Calculated properties

GW (G0W0@PBEsol) run on beta-silicon carbide, P = 10 GPa finished: calculated Eg^dir = 5.685 eV; vs observed: SiC (cubic, F-43m) at ambient pressure: smallest direct gap 6.0 eV (300 K)
HSE06 run on zinc-blende ZnO finished: calculated Eg^dir = 2.385 eV; vs observed: band gap 3.27 eV (zinc blende)